{"formula": "alpha-ThSi2-type LaSi2", "sg": "I41/amd", "xc": "r²SCAN", "average DOS within approximately ±0.4 eV of the Fermi level [states/eV per atom]": 0.498}